r²SCAN+rVV10 predicts that C10H5ClO3 in P-1 has a bulk modulus B_0 of 15 GPa.